Computed values

Crystal; Case; Method; Remark; Shortest bond from adsorbate Rh to surface Rh [Å]; Shortest bond from adsorbate C to surface Rh [Å]; Shortest bond from adsorbate H to surface Rh [Å]; Longest Rh-C bond length within the adsorbate [Å]; Longest C-C bond length within the adsorbate [Å]; C-H bond length within the adsorbate [Å]
Rh(cyclo[C(CHCH3)CHCHCHCH])(cod) adsorbed on Rh(100); cod: 1,5-cyclooctadiene; rev-vdW-DF2; "an adsorbate's ring lies on the surface, and has nearly left its metal; some starts fell apart, so it may be short-lived"; 2.67; 2.10; 1.89; 2.22; 1.54; 1.17